Computed values

bare TiN(100) + 5.6 O/nm², recoil ejection of TiO2 from the surface, Ti at z_top − 1.04 Å (z_top = highest atom), TiO₂ kicked as one unit along the outward normal with its shared ligands, bonded to the surface via 2 Ti-N and 2 O-Ti, A = 0.71 nm², T = 0 K, 16.89 eV recoil, single trajectory by r2SCAN molecular dynamics => normal kinetic energy of TiO₂ at 92.36 fs 2.16 eV, normal kinetic energy of TiO₂ at 117.52 fs 1.55 eV